DFT-r2SCAN gives BaSrCaSeO6 [F-43m] a theoretical band gap Eg of 3.2 eV.